Calculated properties

Task: estimate the LAK on r2SCAN geometries result for an O atom (bonded to 2 In and 1 Ga; 2.87 Å from the defect) at an O vacancy with one H 4.3 Å away (charge -1; as H on metal; the missing O was bonded to 1 In and 2 Ga; the metals nearest to the vacant site are Ga at 1.6 Å, Ga at 1.7 Å, In at 1.8 Å, Ga at 2.7 Å and Ga at 4.2 Å) in non-crystalline In-Ga oxide of metal composition In:Ga = 1:1 (remark: such values missed their lab check; a learned potential made the glass; metals trap two of the electrons, and in HSE06 such forms are almost never as stable as charge +1).
Answer: oxygen-17 quadrupolar coupling C_Q 4.04 MHz